[MS2] Ag₂CdGeS₂TeSe (space group P1) (remark: doubtful: it includes the strain energy of another functional's geometry): alloy formation enthalpy from the C2 parent compounds Ag₂CdGeS₂Te₂ and Ag₂CdGeS₂Se₂ = 2.794 meV per atom